At the r²SCAN+rVV10 level, double perovskite Ca$_2$MgTeO$_6$ shows a bulk modulus of 145 GPa.
According to r²SCAN, Ce2NdNi9 (space group R-3m) has a bulk modulus of 145 GPa.
At the PBEsol level, Sr$_2$La$_2$O$_5$ (space group Cmce) shows a bulk modulus of 111 GPa.
According to r²SCAN, Sc$_2$HfN$_3$ (space group P-3m1) has a bulk modulus of 232 GPa.